Calculated properties

## bare NiAl(110), Si atom (bonded to 2 H and 2 N, and to 2 Ni of the surface) of intact adsorbed SiH2(NMe2)2, coverage 1.08 per nm²
RPBE ΔSCF on r2SCAN+rVV10 geometries results
remark: its lab check passed, but had no case like this
Si 2p3/2 binding energy (referenced to the Fermi level, calibrated to one measured line): 100.96 eV

## β-Si3N4(0001) with 6.0 NH2 and 6.0 NH per nm², Si atom (in Cl2H2NSi; bonded to N and 2 Cl, and to N of the surface) of the adsorbed product of the step N-SiCl3* + NH3 → N-SiCl2(NH2)* + HCl (earlier: SiCl4 binds at N-H and loses Cl as HCl), coverage 0.67 per nm²
r2SCAN ΔSCF on r2SCAN+rVV10 geometries results
remark: its lab check passed, but had no case like this; the product may have lower forms
Si 2p3/2 XPS binding energy referred to the vacuum level of the surface before adsorption and calibrated to a single measured peak: 106.44 eV
Si 2p3/2 binding energy shift relative to the substrate peak: 1.77 eV
initial-state contribution to the substrate-referenced silicon 2p3/2 binding-energy shift: 1.34 eV
final-state contribution to the Si 2p3/2 core-level shift relative to the substrate peak: 0.43 eV

## amorphous HfO₂ with 6.7 OH groups/nm², Si atom (bonded to 4 F, and to 2 O of the surface) of intact adsorbed SiF4, coverage 0.84 per nm²
PBEsol ΔSCF on r2SCAN+rVV10 geometries results
remark: its lab check passed, but had no case like this; one small patch, and a learned potential made the glass
Si 2p3/2 XPS binding energy referred to the vacuum level of the surface before adsorption and calibrated to a single measured peak: 107.65 eV

## adsorbate-free Si(100) with buckled Si-Si dimers in a p(2×2) arrangement, surface Si atom (bonded to 2 Si, and to P of the adsorbate; 0.4 Å below the adsorbate-free surface's top heavy atom) beside reacted PCl3 (split into P (on Si) and 3 × Cl (on Si)), coverage 0.85 per nm²
r2SCAN ΔSCF on r2SCAN+rVV10 geometries results
remark: its lab check passed, but had no case like this; other products may be lower
Si 2p3/2 XPS binding energy referred to the vacuum level of the surface before adsorption and calibrated to a single measured peak: 104.45 eV
Si 2p3/2 binding energy shift relative to the substrate peak: 0.21 eV
initial-state contribution to the substrate-referenced silicon 2p3/2 binding-energy shift: 0.43 eV
final-state contribution to the Si 2p3/2 core-level shift relative to the substrate peak: -0.22 eV

## dried amorphous SiO₂ substrate with exposed, strained silicon sites and 1.4 × 10¹⁴ free OH groups per cm², surface Si atom (bonded to H and 3 O; 1.3 Å below the adsorbate-free surface's top heavy atom) beside reacted SiHCl3 (split into Cl3Si (on O) and H (on Si)), coverage 0.69 per nm²
HSE06 ΔSCF on r2SCAN+rVV10 geometries results
remark: its lab check passed, but had no case like this; one small patch, and a learned potential made the glass; the surface is metastable, as it has a lower form; other products may be lower
Si 2p3/2 XPS binding energy referred to the vacuum level of the surface before adsorption and calibrated to a single measured peak: 108.36 eV
Si 2p3/2 binding energy shift relative to the substrate peak: -0.49 eV

## Si0.5Ge0.5(100)-(2×1), with one H on each dimer atom, surface Si atom (bonded to H, Si and Ge, and to Si of the adsorbate; 0.1 Å above the adsorbate-free surface's top heavy atom) beside reacted SiF2 (inserted into a surface Ge-Si bond), coverage 0.82 per nm²
r2SCAN ΔSCF on r2SCAN+rVV10 geometries results
remark: its lab check passed, but had no case like this; one random arrangement of the alloy; other products may be lower
Si 2p3/2 XPS binding energy referred to the vacuum level of the surface before adsorption and calibrated to a single measured peak: 104.12 eV
Si 2p3/2 binding energy shift relative to the substrate peak: 0.16 eV
initial-state contribution to the substrate-referenced silicon 2p3/2 binding-energy shift: -0.21 eV
final-state contribution to the Si 2p3/2 core-level shift relative to the substrate peak: 0.37 eV

## bare C54-TiSi2(001), surface Si atom (bonded to 2 Si and 3 Ti, and to O of the adsorbate; 0.1 Å above the adsorbate-free surface's top heavy atom) beside reacted N2O (split into N2 (on Ti) and O (on Si and Ti)), coverage 0.64 per nm²
r2SCAN ΔSCF on r2SCAN+rVV10 geometries results
remark: its lab check passed, but had no case like this; the thin slab distorts; the surface is metastable, as it has a lower form; other products may be lower
Si 2p3/2 binding energy (referenced to the Fermi level, calibrated to one measured line): 99.77 eV
Si 2p3/2 binding energy shift relative to the substrate peak: 0.80 eV
initial-state contribution to the substrate-referenced silicon 2p3/2 binding-energy shift: 0.70 eV
final-state contribution to the Si 2p3/2 core-level shift relative to the substrate peak: 0.10 eV

## amorphous Al₂O₃ with 7.2 OH groups/nm², Si atom (bonded to 2 Cl, and to O of the surface) of intact adsorbed SiCl2, coverage 0.90 per nm²
PBEsol ΔSCF on r2SCAN+rVV10 geometries results
remark: its lab check passed, but had no case like this; one small patch, and a learned potential made the glass; the surface is metastable, as it has a lower form; at best metastable, as a reacted form is lower; a bond of the surface opens
Si 2p3/2 XPS binding energy referred to the vacuum level of the surface before adsorption and calibrated to a single measured peak: 106.59 eV

## clean (0001) surface of ruthenium, Si atom (in Cl2Si; bonded to 2 Cl, and to 3 Ru of the surface) of reacted SiHCl3 (split into Cl2Si (on Ru), H (on Ru) and Cl (on Ru)), coverage 0.99 per nm²
r2SCAN ΔSCF on r2SCAN+rVV10 geometries results
remark: its lab check passed, but had no case like this; other products may be lower
Si 2p3/2 binding energy (referenced to the Fermi level, calibrated to one measured line): 100.14 eV

## gaseous disilazane, Si atom (bonded to 3 H and N; one of 2 alike), isolated molecule
r2SCAN ΔSCF on r2SCAN+rVV10 geometries results
Si 2p3/2 photoelectron peak position on a vacuum-referenced binding-energy scale calibrated with one experimental line: 107.09 eV
silicon 2p3/2 core-electron binding energy shift (ΔCEBE) from Si bonded to 4 H in gaseous SiH₄: -0.01 eV
Si 2p3/2 XPS shift due to initial-state effects, relative to Si with 4 bonded H neighbors in SiH₄ vapor: 0.20 eV
Si 2p3/2 final-state shift (screening part only) vs. Si bonded to 4 H in SiH₄(g): -0.21 eV

## bare NiSi(010), in the setting Pnma, whose b is the shortest axis, surface Si atom (bonded to 4 Ni and Si, and to B of the adsorbate; 0.1 Å above the adsorbate-free surface's top heavy atom) beside reacted BCl3 (split into BCl2 (on Ni and Si) and Cl (on Si)), coverage 0.89 per nm²
PBEsol ΔSCF on r2SCAN+rVV10 geometries results
remark: its lab check passed, but had no case like this; the thin slab distorts; the surface is metastable, as it has a lower form; other products may be lower
Si 2p3/2 binding energy (referenced to the Fermi level, calibrated to one measured line): 99.09 eV
Si 2p3/2 binding energy shift relative to the substrate peak: -0.67 eV

## clean (111) surface of iridium, Si atom (in Br2Si; bonded to 2 Br, and to 2 Ir of the surface) of reacted SiBr4 (split into Br2Si (on Ir) and 2 × Br (on Ir)), coverage 0.98 per nm²
r2SCAN ΔSCF on r2SCAN+rVV10 geometries results
remark: its lab check passed, but had no case like this; other products may be lower
Si 2p3/2 binding energy (referenced to the Fermi level, calibrated to one measured line): 100.25 eV

## clean (110) surface of molybdenum, Si atom (bonded to 4 O, and to Mo of the surface) of intact adsorbed Si(OEt)4, coverage 0.89 per nm²
PBEsol ΔSCF on r2SCAN+rVV10 geometries results
remark: its lab check passed, but had no case like this; partly dissociated, with a bond stretched by over 18%
Si 2p3/2 binding energy (referenced to the Fermi level, calibrated to one measured line): 101.49 eV

## clean Si-Co-Si trilayer-terminated CoSi₂(111), surface Si atom (bonded to 3 Co and 3 Si, and to O of the adsorbate; 0.1 Å below the adsorbate-free surface's top heavy atom) beside reacted HCOOH (split into OH (on Si) and CHO (on Co and Si)), coverage 0.91 per nm²
PBEsol ΔSCF on r2SCAN+rVV10 geometries results
remark: its lab check passed, but had no case like this; other products may be lower
Si 2p3/2 binding energy (referenced to the Fermi level, calibrated to one measured line): 99.85 eV
Si 2p3/2 binding energy shift relative to the substrate peak: 0.28 eV

## amorphous InGaZnO₄ with 6.9 OH groups/nm², Si atom (in Cl4Si2; bonded to 3 Cl and Si) of the adsorbed product of the step O-H* + O-Si(SiCl3)Cl2* → (O)2Si(SiCl3)Cl* + HCl (earlier: Si2Cl6 binds at O-H and loses Cl as HCl; SiCl3 = trichlorosilyl), coverage 0.86 per nm²
r2SCAN ΔSCF on r2SCAN+rVV10 geometries results
remark: its lab check passed, but had no case like this; one small patch, and a learned potential made the glass; the surface is metastable, as it has a lower form; the product may have lower forms
Si 2p3/2 XPS binding energy referred to the vacuum level of the surface before adsorption and calibrated to a single measured peak: 107.81 eV